Compound  Space group  Case  Method  Remark  Result
the gas-phase dissociative ionization e⁻ + GaH(NH2)2 → GaH(NH2) + NH2⁺ + 2 e⁻  -  -  CCSD(T)//ωB97X-D3(BJ)  not checked against measurements  Eth (thermochemical, 0 K) 15.06 eV
monoclinic Ga₂O₃  -  substitutional Ni impurity at the Ga site (Ni_Ga), Ga site surrounded by 6 O atoms averaging 2.00 Å away, m_tot(q = 0) = 1 μB, m_tot(q = -1) = 2 μB  HISS  a lower electronic state was found; such values missed their lab check  photoluminescence linewidth at 0 K for recombination of a conduction-band electron with the defect in charge state 0 0.65 eV
amorphous Ga-Zn oxide (Ga:Zn = 5:1)  -  O atom (bonded to 3 Ga; 3.94 Å from the defect) at an O vacancy (charge +2; the missing O was bonded to 4 Ga; nearest metals Ga at 1.9 Å, Ga at 2.1 Å, Ga at 2.2 Å, Ga at 2.4 Å and Ga at 3.6 Å)  LAK on r2SCAN geometries  such values missed their lab check; a learned potential made the glass  ¹⁷O C_Q 5.03 MHz
[Y(OH)₄(H₂O)₂]⁻ in aqueous solution  -  singlet with a distorted octahedral ligand arrangement  ωB97M-V/SMD//B3LYP-D4 with no outer waters  -  IAO partial charge of Y 1.35 e; average IAO charge per water ligand 0.04 e; average OH ligand charge (IAO) -0.61 e; maximum hydrogen IAO charge 0.413 e
atomic Cl adsorbed on Si-terminated C54-TiSi2(111) precovered with 4.4 CH3CH(CH3)O per nm²  -  1.36 nm² cell  rev-vdW-DF2  this method missed its lab check on clean surfaces; the surface itself rearranges; the layer has a lower arrangement that the search missed; the search may have missed a lower arrangement of the layer  adsorption energy E_ads (negative = bound) -3.22 eV; adsorption energy relative to that on the clean surface (positive = destabilized) 0.08 eV
bare GaN(10-10)  -  surface Ga atom (bonded to 3 N, and to O of the adsorbate; 0.1 Å below the adsorbate-free surface's top heavy atom) beside reacted acetic acid (split into C2H3O2 (on Ga) and H (on N)), coverage 1.01 per nm²  r2SCAN ΔSCF on r2SCAN+rVV10 geometries  its lab check passed, but had no case like this; its calibration, in a metal, may not carry over; other products may be lower  Ga 2p3/2 core-level binding energy (CLBE, from the surface's pre-adsorption vacuum level, aligned to one measured peak) 1122.41 eV
RuAl  Pm-3m  self-supporting film (orientation (100), thickness 1.04 nm), 7 atomic planes, Al termination on each side, ordered F adsorption on the top surface at 5.6 atoms nm⁻², [011] transport at 300 K  RPBE on rescaled r2SCAN geometries  not checked against measurements  ballistic Landauer conductance per width 11.7 G₀/nm; area-specific ballistic conductance G_bal/A 0.857 ×10¹⁵ S/m²; ratio of ballistic conductance per cross-sectional area to that of the bulk 0.645; electrical conductivity normalized to the bulk value for the same constant relaxation time 0.585; ballistic conductance normalised by that of the bare film for the same transport direction 1.19
(2×2)-O/Ru(0001) (0.25 ML, hcp hollow)  -  C atom (bonded to 4 C) of intact adsorbed tBuCOOH, areal coverage of 0.99 per square nanometer  r2SCAN on r2SCAN+rVV10 geometries  -  ground-state Bader charge of C 0.11 e